Calculated properties

Formula  Case  Method  Remark  Equilibrium trap charge state with E<sub>F</sub> at E<sub>v</sub> of Si [e]  Charge state of lowest formation energy at the Si conduction band minimum [e]
an O vacancy with added N near the interface of SiO2 on Si(001) (model 3)  1.8 Å into the amorphous SiO2 from interface 1  TASK  one site in one model; shallow levels aren't counted; includes a wider rearrangement of the stack; the defect moves or rebonds away from this site; its depth differs with its charge  1  -1